Relaxed structures from a DFT study of these cases:
- N on O's site with added H near the interface of amorphous Al2O3 on amorphous In3GaZn2O8
- N on O's site near the interface of amorphous Al2O3 on amorphous In3GaZn2O8

They can include metastable forms and reference structures, such as a clean host or a free molecule. Learned potentials proposed many of the starting structures, and made any amorphous part.

A periodic cell (Al52Ga10HIn30NO157Zn20, charge +3, net moment 1 μB), relaxed in r2SCAN:
271
Lattice="11 0 0 0 11 0 0 0 26.1985" pbc="T T T"
O 0.323 10.072 0.213
O 7.533 9.484 0.255
In 8.246 3.508 0.395
O 5.529 7.157 0.64
In 2.549 3.755 0.652
Zn 6.92 0.244 0.819
Zn 3.583 0.344 0.775
O 9.223 5.179 1.004
Ga 5.724 5.263 1.063
In 3.452 7.445 1.115
In 9.386 9.116 1.094
O 5.96 3.194 1.166
O 1.306 7.737 1.169
O 3.846 5.219 1.438
In 0.083 6.029 1.413
Zn 0.045 2.423 1.624
O 9.18 2.232 1.72
O 3.265 9.671 1.728
O 3.291 2.037 1.918
Zn 1.332 9.714 1.964
O 1.035 3.98 2.264
O 5.841 0.105 2.442
O 9.425 7.493 2.415
O 0.86 0.793 2.569
O 8.85 10.529 2.58
Zn 8.459 5.715 2.712
In 5.324 2.123 2.805
O 6.524 5.628 2.772
O 3.932 7.272 3.182
Zn 4.118 5.192 3.433
Ga 10.328 0.095 3.507
Ga 2.342 1.531 3.466
Zn 8.88 2.718 3.543
O 0.562 6.516 3.613
O 0.239 9.44 3.639
In 4.278 9.459 3.555
O 7.165 1.965 3.939
O 9.45 4.495 4.016
Ga 10.189 7.738 4.114
In 7.263 10.687 4.127
O 4.702 3.525 4.237
O 3.561 0.375 4.276
In 0.648 4.449 4.304
Zn 2.3 7.133 4.289
O 6.125 8.935 4.272
O 10.06 1.484 4.644
In 6.417 6.886 4.555
O 2.641 5.293 4.827
O 1.775 2.574 4.886
O 8.538 7.103 5.02
O 2.914 8.741 5.229
Zn 1.155 9.509 5.392
In 6.333 2.859 5.634
O 8.836 10.116 5.553
O 6.868 4.954 5.698
O 10.848 8.086 5.901
Zn 4.354 0.472 6.028
O 6.411 0.526 6.008
In 3.163 3.858 6.144
In 8.975 5.004 6.052
O 5.123 6.861 6.225
O 0.125 4.828 6.317
In 9.121 0.973 6.457
Zn 1.128 1.627 6.479
O 4.508 2.34 6.612
O 8.2 2.942 6.763
In 8.887 8.379 6.839
O 0.993 10.72 6.865
Zn 0.406 6.56 7.058
In 3.894 8.228 7.081
Zn 5.854 5.453 7.292
O 10.555 2.174 7.428
O 4.324 10.266 7.578
O 9.379 6.407 7.67
O 2.074 2.8 7.75
O 1.781 7.773 7.86
O 7.158 8.719 7.937
O 4.15 4.671 8.037
In 6.465 10.744 7.997
Ga 0.906 9.472 8.211
O 8.406 0.56 8.397
In 4.005 2.514 8.675
O 10.167 9.143 8.796
O 5.96 1.698 8.898
In 7.775 2.769 8.852
O 6.819 4.812 8.889
In 0.367 3.096 9.136
O 4.402 7.959 9.18
Zn 8.621 5.602 9.254
O 9.422 3.855 9.782
Zn 2.27 7.496 9.794
In 6.576 8.131 9.85
O 1.838 9.639 9.81
In 3.987 10.042 9.808
O 3.358 1.031 9.982
In 4.797 5.24 9.985
In 9.284 0.096 10.218
O 10.941 1.302 10.223
O 6.106 10.178 10.17
Ga 10.148 8.06 10.341
O 1.803 3.836 10.416
O 8.502 7.204 10.411
Zn 1.59 0.447 10.586
O 0.519 6.912 10.644
O 4.627 3.284 10.69
Zn 5.898 1.549 10.876
O 7.922 1.669 10.863
O 3.197 6.318 11.042
O 6.027 6.476 11.113
O 9.856 9.526 11.52
Ga 3.033 2.88 11.556
In 9.027 3.025 11.914
In 1.405 5.372 11.87
O 3.795 9.477 11.93
O 2.062 1.437 12.228
Zn 7.838 6.521 12.178
In 4.528 7.435 12.274
O 10.88 3.717 12.533
O 5.306 1.209 12.668
O 8.01 4.671 12.698
O 6.279 8.518 12.695
Zn 5.548 10.312 12.755
O 2.848 4.143 12.895
Ga 0.605 1.952 13.135
O 9.924 1.269 13.179
Ga 9.904 9.038 13.309
O 8.726 7.618 13.547
In 2.486 9.376 13.539
O 0.605 8.471 13.79
O 0.687 5.755 13.896
O 3.412 7.496 13.977
Ga 5.915 2.04 14.167
O 5.683 3.892 14.227
Al 7.496 4.258 14.339
Al 10.891 4.269 14.251
H 2.537 0.814 14.409
O 7.737 2.443 14.383
Zn 3.866 4.497 14.387
N 1.808 0.101 14.502
In 7.117 8.514 14.608
O 0.862 2.872 14.728
O 6.347 10.467 14.652
Al 0.689 7.128 14.941
O 9.445 9.973 14.858
In 9.161 1.092 15.192
O 9.413 4.495 15.178
O 7.26 5.734 15.399
O 3.05 9.374 15.716
Al 3.631 7.62 15.832
O 5.248 1.59 15.894
O 4.045 5.773 15.917
O 10.2 7.282 15.918
Al 8.928 6.037 16.043
O 5.6 7.703 15.955
O 1.904 6.85 16.149
O 2.995 3.526 16.246
Al 6.139 0.078 16.274
Al 9.76 8.997 16.337
Al 5.748 5.885 16.432
Al 1.876 10.52 16.373
Al 1.194 2.631 16.482
O 8.074 8.463 16.636
O 10.368 2.067 16.691
Al 2.364 5.184 16.689
O 7.819 0.421 16.77
O 2.054 1.168 16.917
Al 4.535 2.883 16.931
O 0.297 9.76 16.938
O 0.631 4.326 17
O 5.718 4.202 17.229
Al 9.744 3.616 17.35
O 5.484 9.873 17.393
Al 6.524 8.306 17.503
O 8.872 5.216 17.615
O 8.02 2.917 17.802
O 3.811 7.783 17.838
O 6.587 6.445 17.993
Al 7.235 4.475 18.138
O 2.579 10.271 18.217
Al 7.904 1.255 18.326
O 4.198 2.065 18.435
O 2.506 5.326 18.442
Al 4.084 9.424 18.357
Al 2.536 1.188 18.727
Al 0.81 9.661 18.689
O 1.402 2.601 18.814
Al 2.677 6.992 18.923
Al 1.071 4.379 19.078
O 6.46 0.649 19.165
O 10.177 3.525 19.162
O 1.283 8.021 19.152
O 6.805 8.591 19.259
O 10.113 9.125 19.255
O 9.306 0.909 19.361
Al 10.856 1.88 19.535
O 0.023 5.773 19.5
O 0.771 0.234 19.576
Al 7.18 6.858 19.715
Al 10.62 7.463 19.829
Al 5.067 1.61 19.947
O 7.464 4.785 19.889
Al 9.386 5.049 19.948
O 8.906 6.849 20.064
O 4.501 9.414 20.148
Al 6.357 10.05 20.295
Al 9.441 10.386 20.269
O 3.334 0.956 20.394
O 3.407 6.831 20.514
O 1.798 4.309 20.878
O 5.897 6.448 20.892
O 5.867 2.898 20.964
O 7.943 10.248 21.093
O 0.381 1.931 21.287
Al 6.087 4.692 21.329
Al 4.785 7.818 21.308
O 5.54 0.426 21.382
Al 0.916 0.225 21.482
Al 2.905 5.511 21.541
Al 3.794 10.584 21.472
O 9.758 4.626 21.645
O 0.12 7.468 21.624
O 2.085 9.88 21.553
O 10.406 10.365 21.731
O 6.107 8.846 21.987
Al 1.349 3.104 22.091
O 4.285 4.622 22.203
Al 6.439 1.737 22.299
Al 1.726 8.297 22.442
Al 10.986 5.68 22.555
O 1.717 6.386 22.608
O 3.574 8.227 22.624
O 8.114 2.267 22.684
Al 7.512 9.594 22.675
O 7.123 4.856 22.838
O 2.732 2.426 23.007
Al 8.716 4.021 22.962
O 0.639 4.094 23.336
O 3.953 10.927 23.296
O 0.98 0.438 23.427
Al 10.401 10.016 23.447
Al 4.094 3.44 23.526
O 8.942 8.901 23.469
O 6.997 0.09 23.603
O 5.542 2.428 23.689
O 9.775 5.929 23.791
Al 2.618 0.874 23.89
O 0.709 8.831 23.865
O 4.941 6.397 24.114
Al 8.449 1.438 24.258
Al 6.505 5.757 24.261
Al 4.114 7.883 24.254
Al 5.369 10.793 24.373
Al 9.181 7.398 24.454
O 9.789 0.319 24.572
O 9.305 3.365 24.577
O 5.33 9.09 24.844
O 7.488 7.124 24.86
Al 0.026 3.854 24.97
O 3.963 3.405 25.306
O 2.749 8.003 25.339
Al 0.491 0.613 25.376
O 2.309 0.617 25.561
Al 5.643 2.601 25.605
O 6.561 4.593 25.59
Al 0.971 8.414 25.645
O 7.417 1.786 25.666
O 5.145 0.774 25.835
O 10.219 7.785 25.813
O 0.417 2.338 25.858
Al 6.5 8.217 25.864
O 0.988 4.963 25.957

A periodic cell (Al52Ga10HIn30NO157Zn20, charge +4), relaxed in r2SCAN:
271
Lattice="11 0 0 0 11 0 0 0 26.1985" pbc="T T T"
O 0.353 10.107 0.208
In 8.276 3.497 0.303
O 7.525 9.444 0.274
In 2.55 3.755 0.626
O 5.567 7.103 0.625
Zn 6.855 0.181 0.824
Zn 3.55 0.363 0.767
O 9.249 5.141 1.042
Ga 5.729 5.215 1.051
In 3.492 7.451 1.105
In 9.399 9.159 1.098
O 5.961 3.171 1.165
O 1.347 7.767 1.191
O 3.853 5.21 1.435
In 0.09 6.083 1.404
Zn 0.062 2.446 1.581
O 9.189 2.292 1.731
O 3.279 9.693 1.727
O 3.297 2.055 1.924
Zn 1.342 9.733 1.953
O 1.044 3.969 2.283
O 9.406 7.512 2.418
O 5.836 0.094 2.487
O 0.855 0.823 2.559
O 8.848 10.585 2.57
Zn 8.451 5.733 2.703
In 5.314 2.124 2.809
O 6.521 5.614 2.779
O 3.971 7.287 3.176
Zn 4.122 5.207 3.412
Ga 10.337 0.129 3.502
Ga 2.33 1.56 3.461
Zn 8.869 2.753 3.542
In 4.298 9.502 3.543
O 0.557 6.533 3.604
O 0.227 9.464 3.627
O 7.165 1.994 3.93
O 9.428 4.517 4.031
Ga 10.181 7.752 4.109
O 4.713 3.549 4.247
Zn 2.308 7.154 4.245
In 7.272 10.709 4.15
O 3.551 0.408 4.277
In 0.647 4.463 4.297
O 6.123 8.955 4.317
In 6.409 6.905 4.538
O 10.048 1.527 4.62
O 2.644 5.316 4.8
O 1.78 2.594 4.895
O 8.529 7.13 5.022
O 2.917 8.756 5.199
Zn 1.158 9.528 5.373
In 6.341 2.877 5.636
O 8.84 10.175 5.576
O 6.852 5.008 5.726
O 10.84 8.12 5.888
Zn 4.333 0.502 6.029
O 6.379 0.545 5.991
In 3.196 3.875 6.097
In 8.971 5.025 6.065
O 5.09 6.864 6.219
O 0.124 4.885 6.3
In 9.188 1.036 6.476
Zn 1.169 1.653 6.512
O 4.529 2.371 6.627
O 8.169 2.97 6.752
In 8.88 8.414 6.832
O 1.033 10.737 6.845
Zn 0.409 6.606 7.049
In 3.87 8.266 7.063
Zn 5.828 5.49 7.297
O 10.606 2.214 7.415
O 4.321 10.288 7.571
O 2.113 2.884 7.722
O 9.38 6.441 7.661
O 1.774 7.821 7.841
O 7.136 8.725 7.92
O 4.168 4.726 8.05
In 6.454 10.762 7.982
Ga 0.903 9.518 8.208
O 8.384 0.589 8.376
In 4.001 2.553 8.68
In 7.774 2.773 8.846
O 10.152 9.189 8.773
O 5.947 1.721 8.925
O 6.793 4.859 8.869
In 0.357 3.126 9.12
Zn 8.629 5.615 9.236
O 4.358 7.994 9.173
O 9.401 3.87 9.708
Zn 2.29 7.535 9.768
In 6.573 8.146 9.844
O 1.829 9.682 9.813
In 3.987 10.07 9.825
O 3.318 1.034 9.913
In 4.795 5.249 10.032
O 6.103 10.182 10.149
In 9.257 0.098 10.196
O 10.92 1.292 10.151
O 1.829 3.905 10.331
Ga 10.138 8.097 10.315
O 8.502 7.215 10.387
Zn 1.573 0.497 10.567
O 0.534 6.976 10.571
O 4.593 3.284 10.699
Zn 5.913 1.617 10.911
O 7.933 1.68 10.864
O 3.19 6.359 11.033
O 6.011 6.53 11.125
O 9.848 9.545 11.509
Ga 2.952 2.959 11.552
In 1.351 5.433 11.826
In 9.12 3.003 11.896
O 3.795 9.538 11.996
O 2.005 1.506 12.146
Zn 7.872 6.444 12.134
O 10.824 3.986 12.345
In 4.493 7.454 12.305
O 7.874 4.586 12.555
O 5.294 1.208 12.675
O 6.231 8.571 12.719
O 2.874 4.255 12.846
Zn 5.51 10.333 12.827
O 9.957 1.371 13.216
Ga 9.898 9.026 13.297
Ga 0.756 1.511 13.486
O 8.684 7.623 13.474
In 2.487 9.427 13.656
O 0.601 8.483 13.795
O 0.773 5.771 13.911
O 3.397 7.514 14.01
Al 10.897 4.286 14.07
Ga 5.869 2.077 14.18
O 5.643 3.916 14.207
Al 7.489 4.265 14.255
O 7.684 2.447 14.378
Zn 3.825 4.516 14.407
N 1.701 0.198 14.505
H 2.569 0.749 14.54
In 7.118 8.484 14.628
O 6.335 10.457 14.648
O 0.886 2.956 14.652
O 9.424 9.977 14.83
O 9.381 4.545 14.917
Al 0.696 7.13 14.954
In 9.083 1.104 15.185
O 7.245 5.747 15.331
O 3.054 9.344 15.761
O 5.195 1.574 15.882
O 4.036 5.774 15.941
Al 8.949 5.958 15.934
O 10.156 7.276 15.862
Al 3.623 7.615 15.891
O 5.596 7.694 15.964
O 2.985 3.528 16.225
O 1.883 6.847 16.192
Al 6.1 0.071 16.277
Al 9.744 8.993 16.32
Al 1.853 10.525 16.344
Al 1.164 2.655 16.4
Al 5.76 5.867 16.413
O 10.346 2.092 16.615
O 8.048 8.531 16.629
Al 2.348 5.18 16.713
O 7.775 0.43 16.767
O 1.983 1.189 16.924
Al 4.518 2.879 16.937
O 0.282 9.743 16.927
O 0.632 4.284 17.073
O 5.734 4.177 17.202
O 5.465 9.864 17.396
Al 9.75 3.551 17.451
O 8.872 5.133 17.491
Al 6.517 8.3 17.507
O 8.022 2.87 17.863
O 3.822 7.76 17.872
O 6.62 6.417 17.971
Al 7.253 4.449 18.119
O 2.567 10.277 18.199
Al 7.886 1.209 18.354
O 4.183 2.042 18.432
Al 4.066 9.415 18.363
O 2.521 5.303 18.461
Al 2.515 1.164 18.74
Al 0.797 9.632 18.684
O 1.404 2.573 18.916
Al 2.683 6.968 18.954
Al 1.097 4.358 19.108
O 6.444 0.601 19.189
O 10.159 3.491 19.236
O 1.292 8.002 19.157
O 6.801 8.563 19.26
O 10.114 9.095 19.266
O 9.305 0.873 19.372
O 0.017 5.738 19.521
O 0.766 0.2 19.598
Al 10.856 1.846 19.601
Al 7.188 6.831 19.696
Al 5.046 1.562 19.944
O 7.486 4.755 19.878
Al 10.633 7.449 19.9
Al 9.394 5.03 20.039
O 8.906 6.816 20.061
O 4.5 9.383 20.154
Al 6.354 10.01 20.316
Al 9.446 10.347 20.284
O 3.343 0.899 20.395
O 3.413 6.795 20.541
O 5.869 2.866 20.941
O 1.815 4.312 20.906
O 5.906 6.412 20.874
O 7.944 10.21 21.107
O 0.382 1.895 21.337
Al 6.094 4.665 21.31
Al 4.793 7.785 21.295
O 5.536 0.386 21.416
Al 0.916 0.181 21.498
Al 3.776 10.519 21.495
Al 2.933 5.495 21.613
O 0.141 7.423 21.627
O 2.071 9.836 21.575
O 9.756 4.651 21.737
O 10.392 10.358 21.755
O 6.127 8.791 21.98
Al 1.367 3.082 22.101
O 4.334 4.585 22.213
Al 6.411 1.726 22.265
Al 1.703 8.187 22.421
Al 0.104 5.728 22.579
O 3.604 8.239 22.61
O 8.103 2.152 22.709
Al 7.54 9.505 22.673
O 7.143 4.789 22.819
O 1.867 6.328 22.751
Al 8.698 3.879 22.932
O 2.762 2.383 22.984
O 0.689 4.067 23.338
O 3.94 10.884 23.329
O 0.975 0.401 23.466
Al 4.108 3.399 23.524
O 8.97 8.852 23.49
Al 10.431 9.971 23.459
O 5.553 2.372 23.693
O 7.011 10.97 23.657
Al 2.615 0.857 23.898
O 0.726 8.786 23.881
O 10.071 5.963 23.968
O 4.992 6.381 24.108
Al 8.324 1.2 24.242
Al 6.55 5.709 24.239
Al 4.118 7.851 24.232
Al 5.357 10.73 24.384
Al 9.268 7.375 24.491
O 9.773 0.265 24.586
O 9.278 3.496 24.577
O 5.35 9.032 24.848
Al 10.982 4.016 24.933
O 7.558 7.056 24.855
O 3.983 3.385 25.303
Al 0.463 0.669 25.355
O 2.787 8.008 25.357
O 2.288 0.736 25.583
Al 5.649 2.566 25.605
O 6.565 4.55 25.577
O 7.422 1.736 25.674
Al 1.004 8.426 25.651
O 5.147 0.729 25.847
O 0.335 2.408 25.829
Al 6.54 8.155 25.837
O 10.24 7.808 25.893
O 1.02 4.999 25.998

A periodic cell (Al52Ga10HIn30NO157Zn20, charge +2), relaxed in r2SCAN:
271
Lattice="11 0 0 0 11 0 0 0 26.1985" pbc="T T T"
O 0.336 10.082 0.213
O 7.53 9.465 0.262
In 8.258 3.507 0.352
In 2.548 3.756 0.635
O 5.557 7.143 0.638
Zn 6.892 0.214 0.82
Zn 3.575 0.35 0.771
O 9.228 5.164 1.027
Ga 5.731 5.251 1.049
In 3.481 7.457 1.101
In 9.394 9.135 1.085
O 5.965 3.188 1.162
O 1.333 7.748 1.173
O 3.852 5.218 1.426
In 0.079 6.062 1.397
Zn 0.052 2.433 1.607
O 9.183 2.26 1.72
O 3.273 9.685 1.733
O 3.297 2.046 1.919
Zn 1.338 9.721 1.955
O 1.046 3.968 2.277
O 9.418 7.504 2.411
O 5.839 0.1 2.463
O 0.86 0.804 2.562
O 8.847 10.547 2.576
Zn 8.453 5.727 2.712
In 5.321 2.126 2.802
O 6.519 5.618 2.774
O 3.955 7.282 3.172
Zn 4.125 5.202 3.412
Ga 10.33 0.111 3.5
Ga 2.335 1.548 3.461
Zn 8.871 2.739 3.535
O 0.559 6.525 3.601
O 0.234 9.452 3.628
In 4.293 9.483 3.551
O 7.16 1.983 3.931
O 9.435 4.509 4.025
Ga 10.186 7.746 4.107
In 7.27 10.706 4.146
O 4.706 3.539 4.236
O 3.55 0.391 4.276
In 0.646 4.457 4.299
Zn 2.305 7.143 4.255
O 6.131 8.945 4.287
In 6.413 6.897 4.544
O 10.049 1.511 4.617
O 2.646 5.307 4.804
O 1.779 2.585 4.889
O 8.533 7.127 5.013
O 2.918 8.744 5.206
Zn 1.16 9.519 5.377
In 6.333 2.872 5.63
O 8.84 10.168 5.575
O 6.857 4.998 5.706
O 10.841 8.109 5.889
Zn 4.333 0.492 6.03
O 6.374 0.527 5.992
In 3.182 3.872 6.115
In 8.972 5.008 6.063
O 5.103 6.872 6.22
O 0.123 4.87 6.3
In 9.178 1.032 6.475
Zn 1.163 1.641 6.508
O 4.523 2.363 6.618
O 8.155 2.959 6.751
In 8.88 8.407 6.829
O 1.044 10.722 6.85
Zn 0.403 6.591 7.052
In 3.873 8.252 7.072
Zn 5.842 5.483 7.293
O 10.598 2.19 7.419
O 4.318 10.278 7.572
O 2.113 2.862 7.726
O 9.373 6.432 7.659
O 1.772 7.804 7.847
O 7.144 8.72 7.925
O 4.166 4.715 8.036
In 6.452 10.755 7.985
Ga 0.902 9.505 8.21
O 8.382 0.58 8.381
In 4.001 2.542 8.678
In 7.771 2.774 8.846
O 10.151 9.177 8.777
O 5.949 1.716 8.922
O 6.798 4.847 8.876
In 0.359 3.108 9.109
Zn 8.622 5.611 9.239
O 4.376 7.982 9.171
O 9.407 3.865 9.711
Zn 2.267 7.541 9.785
In 6.565 8.138 9.847
O 1.823 9.67 9.815
In 3.985 10.056 9.829
O 3.324 1.018 9.909
In 4.772 5.255 10.012
O 6.106 10.176 10.149
In 9.255 0.1 10.202
O 10.914 1.293 10.175
O 1.816 3.905 10.333
Ga 10.126 8.092 10.323
O 8.492 7.21 10.395
Zn 1.575 0.495 10.57
O 0.514 6.97 10.595
O 4.583 3.288 10.688
Zn 5.907 1.62 10.909
O 7.933 1.685 10.869
O 3.179 6.362 11.029
O 6.002 6.508 11.119
O 9.834 9.539 11.518
Ga 2.949 2.965 11.555
In 1.354 5.429 11.839
In 9.131 3.009 11.886
O 3.78 9.51 11.972
Zn 7.849 6.449 12.147
O 2.013 1.511 12.15
In 4.494 7.45 12.302
O 10.824 3.992 12.365
O 7.883 4.586 12.572
O 5.301 1.21 12.673
O 6.244 8.548 12.707
O 2.88 4.258 12.847
Zn 5.513 10.324 12.803
O 9.961 1.375 13.22
Ga 9.899 9.006 13.304
Ga 0.765 1.497 13.488
O 8.695 7.602 13.498
In 2.489 9.419 13.647
O 0.601 8.462 13.794
O 0.783 5.755 13.937
O 3.405 7.51 14.012
Al 10.906 4.271 14.092
Ga 5.871 2.063 14.182
O 5.647 3.904 14.22
Al 7.49 4.253 14.265
O 7.686 2.438 14.395
Zn 3.831 4.523 14.402
N 1.69 0.169 14.495
H 2.556 0.723 14.533
In 7.111 8.489 14.616
O 0.89 2.936 14.662
O 6.33 10.454 14.656
O 9.432 9.973 14.832
O 9.389 4.532 14.945
Al 0.702 7.124 14.964
In 9.097 1.1 15.187
O 7.246 5.736 15.34
O 3.06 9.343 15.774
O 5.205 1.573 15.894
O 4.037 5.772 15.943
Al 8.95 5.964 15.937
O 10.165 7.274 15.877
Al 3.623 7.617 15.887
O 5.599 7.691 15.964
O 2.99 3.526 16.236
O 1.89 6.851 16.202
Al 6.11 0.066 16.281
Al 9.748 8.991 16.324
Al 1.858 10.528 16.332
Al 1.18 2.647 16.413
Al 5.759 5.867 16.416
O 10.356 2.084 16.627
O 8.051 8.523 16.627
Al 2.347 5.178 16.716
O 7.787 0.423 16.772
O 2.006 1.182 16.928
Al 4.522 2.877 16.943
O 0.285 9.745 16.93
O 0.634 4.289 17.05
O 5.733 4.18 17.21
Al 9.762 3.562 17.432
O 5.47 9.861 17.401
O 8.873 5.143 17.499
Al 6.519 8.297 17.506
O 8.025 2.877 17.845
O 3.832 7.751 17.884
O 6.618 6.42 17.971
Al 7.255 4.452 18.119
O 2.569 10.278 18.217
Al 7.89 1.22 18.349
O 4.188 2.052 18.445
Al 4.063 9.412 18.357
O 2.525 5.302 18.465
Al 2.518 1.172 18.74
Al 0.807 9.637 18.685
O 1.408 2.586 18.911
Al 2.686 6.966 18.966
Al 1.096 4.368 19.119
O 6.446 0.613 19.179
O 10.162 3.495 19.217
O 1.3 8.009 19.158
O 6.804 8.566 19.258
O 10.121 9.101 19.266
O 9.308 0.884 19.366
O 0.014 5.752 19.474
O 0.76 0.21 19.594
Al 10.86 1.86 19.591
Al 7.19 6.832 19.7
O 7.482 4.762 19.875
Al 10.639 7.45 19.904
Al 5.052 1.57 19.958
Al 9.403 5.043 20.003
O 8.905 6.824 20.055
O 4.503 9.387 20.15
Al 6.354 10.018 20.306
Al 9.452 10.358 20.275
O 3.341 0.906 20.403
O 3.401 6.802 20.563
O 1.803 4.337 20.927
O 5.903 6.419 20.874
O 5.879 2.869 20.954
O 7.946 10.227 21.09
O 0.384 1.905 21.331
Al 6.097 4.668 21.32
Al 4.795 7.793 21.304
O 5.543 0.394 21.405
Al 0.915 0.193 21.494
Al 3.772 10.514 21.494
O 0.145 7.43 21.622
O 2.06 9.844 21.568
O 9.79 4.642 21.685
Al 2.921 5.514 21.655
O 10.384 10.382 21.754
O 6.133 8.809 21.981
Al 1.351 3.1 22.105
O 4.333 4.588 22.216
Al 6.445 1.722 22.281
Al 1.69 8.181 22.413
Al 0.092 5.75 22.567
O 3.6 8.276 22.601
O 8.122 2.234 22.694
Al 7.534 9.558 22.669
O 7.151 4.833 22.828
O 1.863 6.329 22.811
O 2.743 2.401 23.001
Al 8.745 3.987 22.957
O 0.649 4.064 23.35
O 3.952 10.912 23.316
O 0.978 0.409 23.46
Al 4.108 3.405 23.521
O 8.951 8.885 23.492
Al 10.42 9.988 23.454
O 7.021 0.053 23.621
O 5.555 2.387 23.693
Al 2.617 0.859 23.894
O 9.895 5.928 23.855
O 0.713 8.798 23.876
O 4.978 6.419 24.099
Al 8.404 1.347 24.247
Al 6.527 5.744 24.24
Al 4.113 7.888 24.223
Al 5.376 10.778 24.37
Al 9.229 7.382 24.461
O 9.784 0.294 24.586
O 9.293 3.399 24.593
O 5.35 9.076 24.836
O 7.529 7.091 24.861
Al 0.01 3.905 24.96
O 3.977 3.389 25.303
Al 0.483 0.631 25.364
O 2.784 8.036 25.354
O 2.306 0.662 25.575
Al 5.651 2.583 25.604
O 6.56 4.58 25.577
Al 0.994 8.416 25.639
O 7.42 1.763 25.672
O 5.153 0.753 25.844
Al 6.52 8.19 25.838
O 0.395 2.361 25.852
O 10.235 7.781 25.852
O 0.994 4.973 25.982
